First-principles data

formula & symmetry & case & method & remark & result \\
\hline
Hf₂Pd₂Au & - & film with its surfaces parallel to the (001) planes, about 10 Å thick (on the ordered crystal's own axes), with Cu for the outermost Au & DFT (r2SCAN) & - & density of states within about 0.2 eV of the Fermi level 0.737 states/eV per atom \\
monoclinic BeZnS₂ & Cm & - & DFT-PBEsol & - & hole mass (harmonic mean over directions) 0.464 m_e; shear modulus (Hill average) 44.93 GPa; Young's modulus (Hill average) 114.8 GPa; Poisson's ratio (Hill average) 0.278; longitudinal speed of sound in a polycrystal 6.507 km/s; transverse speed of sound in a polycrystal 3.611 km/s \\
BaPdZnAl & R3m & (11-20) surface, 6.5 Å film & WC & - & density of states within about 0.2 eV of the Fermi level 0.477 states/eV per atom \\
monoclinic Zr₇CN₆ & C2/m & neutral zirconium vacancy defect (v_Zr) (site 1 of 4), 42-atom cell & DFT-PBEsol & - & density of states within about 0.4 eV of the Fermi level 0.269 states/eV per atom \\
monoclinic AgNCO & P2₁/m & hydrogen incorporated on the oxygen sublattice (H_O), 1 in 8 & HLE16 & - & net spin moment of the cell 1 μB; largest spin moment on one atom 0.434 μB \\
monoclinic MgMoF₅ & C2/c & neutral magnesium antisite on the molybdenum site (Mg_Mo), 28-atom cell, from the pure elements & DFT-PBEsol & not the ground state & defect formation energy -5.4 eV \\
monoclinic PbCdSn₂Te₄ & C2/m & (010)-oriented surface, 6.6 Å film & DFT (r2SCAN) & - & mean distance to the nearest neighbour 2.892 Å; distance between the film's outermost nuclei 4.578 Å; shortest distance between two atoms 2.707 Å \\
orthorhombic triiron tetraoxide (Fe₃O₄) & Cmcm & osmium incorporated on the iron sublattice (Os_Fe) (site 1 of 2), 1 in 18 & DFT (r2SCAN) & not the ground state; doubtful & lattice constant a 2.877 Å; lattice constant b 9.692 Å; lattice constant c 9.870 Å; mean distance from the doped site to its 6 nearest neighbours 2.036 Å; change in volume per atom 0.507 % \\
half-Heusler YbPtBi & - & aluminum incorporated on the platinum sublattice (Al_Pt), 1 in 16 & PET-OMat-S (machine-learned potential) & - & substitution energy 3.2 eV \\
orthorhombic MgCdO₂ & Pmmn & (010)-oriented surface, 9.0 Å film & DFT (r2SCAN) & - & calculated smallest direct gap 2.131 eV \\
monoclinic iron difluoride (FeF₂) & C2/m & (100)-oriented surface, 7.7 Å film & DFT (LDA) & not the ground state & density of states within about 0.2 eV of the Fermi level 0.769 states/eV per atom; spin polarisation near the Fermi level -100 %; largest spin moment on one atom 3.621 μB \\
ScCuOS & P4/nmm & (101) surface, 9.9 Å film & HISS & doubtful: the cells may differ in a second way, such as a distortion that only some of them made, so their differences needn't come from the stated change & calculated band gap 2.6 eV \\